Simulation summary

compound; space group; case; theory; remark; substitution energy [eV]
Al6 As1 Sb5; Cm, monoclinic; tellurium substitutional on antimony (site 4 of 5), 1 in every 30 substituted; HSE; doubtful: it includes the strain energy of another functional's geometry; 0.57
Si2 Ti2 V1; P4/mbm, tetragonal; arsenic substitutional on silicon, 1 in every 12 substituted; r²SCAN; -; -0.28